At the WC level, Ag2MnCr2S6 (C2/m) shows a calculated E_g of 0.27 eV.